First-principles data

- tetragonal intermetallic WPtCu (P4/nmm, no. 129), +2% biaxial strain in the (110) plane, other dimensions held: r2SCAN+D3(BJ)+SOC N(E) within ~0.2 eV of EF 0.434 states/eV per atom, strain energy Es 17.31 meV per atom, average in-plane stress (tensile positive) 9.382 GPa